Computed values

| Crystal | Symmetry | System | Functional | Result |
|---|---|---|---|---|
| Pt2SSe | P-4m2 | - | r²SCAN | lowest zone-centre optic mode frequency (negative when imaginary) 98.96 cm^-1 |
| Ta5V | #123 | - | HSE | lowest zone-centre optic mode frequency (negative when imaginary) 48.52 cm^-1 |
| CaMgZn | #107 | - | GGA-PBEsol | lowest zone-centre optic mode frequency (negative when imaginary) 139.1 cm^-1; phonon-limited in-plane resistivity ρab at 300 K 15.92 uOhm cm; ρph(300 K) along c 14.42 uOhm cm; λe-ph 0.412; electron MFP at 300 K 8.833 nm |
| RhGe2 | #225 | at the lattice parameters of RhSn2 | PET-OMAD-S (machine-learned potential) | lowest zone-centre optic mode frequency (negative when imaginary) 78.52 cm^-1 |